DFT results

Compound  Space group  Case  Functional  Remark  Result
BaPdZnAl  R3m  neutral Zn-on-Al antisite, 32-atom cell  r²SCAN  -  mean outward shift of the defect site's first shell of neighbours 0.020 Å; largest shift of a host atom 0.181 Å
arsenopyrite-type RhP2  P21/c  (100) face, 5.3 Å film  rev-vdW-DF2  -  work function 5.2 eV
Ca2Zn4AlGe3  P-4m2  Cd substitutional on Zn (Cd_Zn) (site 3 of 3), 1 in 16  PBEsol  -  substitution energy 0.5 eV
scheelite-type ZrSiO4  -  Sn substitutional on Zr (Sn_Zr), 1 in 8  SCAN+rVV10  doubtful: it includes the strain energy of another functional's geometry  substitution energy 6.8 eV
Ba2OsInO6  Fm-3m  -  r2SCAN+D3(BJ)  not the ground state  largest spin moment on one atom 1.595 μB
Ca2RuZn3  R-3m  Li substitutional on Ca (Li_Ca), 1 in 8  r²SCAN  -  density of states within about 0.4 eV of the Fermi level 0.413 states/eV per atom
SrCaAg3  Cmcm  -  r2SCAN+SOC  -  density of states within about 0.2 eV of the Fermi level 0.455 states/eV per atom
SnHgS2  P-1  (110) surface, 9.2 Å film  HSE06  -  density of states within about 0.2 eV of the Fermi level 0.134 states/eV per atom